First-principles data

According to hybrid DFT (HSE06), complex of one oxygen vacancy and 2 hydrogen atoms near the a-HfO2/a-SiO2 interface (distance from interface 1 into the amorphous SiO2: 5.5 Å) (remark: one site in one model; the passivant doesn't stay bonded at the defect; its depth differs with its charge; this method missed its lab check) has a transition level above valence band of amorphous HfO2 (+4/+2) of 0.69 eV and a transition level above valence band of amorphous HfO2 (+2/0) of 2.77 eV.
According to DFT (r2SCAN), interstitial oxygen near the interface between amorphous HfO2 and the underlying amorphous Al2O3 (1.9 Å deep in a-Al2O3 from interface 1, coordination 1 Al + 2 Hf (q = +2), 2 Al + 1 Hf (q = -2)) (remark: one site in one model; a metastable level in HSE06; the defect moves or rebonds away from this site; its depth differs with its charge; the same calculation in HSE06 missed its lab check) has a transition level above valence band of amorphous HfO2 (0/-1) of 2.05 eV.